Calculations on the reaction dmpd* + O* → CH3C(CH)CHC(CH2)CH3* + OH* on Ru(0001) (dmpd: 2,4-dimethylpentadienyl) with rev-vdW-DF2 (remark: this method missed its lab check) yield a ΔE‡ from the separately adsorbed reactants of 1.46 eV.
With RPBE//rev-vdW-DF2, we obtain for the reaction PhEt* + O* → cyclo[C(CHCH3)CHCHCHCHCH]* + OH* on Mo(110) (PhEt: ethylbenzene) a ΔE‡ from the separately adsorbed reactants of 1.50 eV.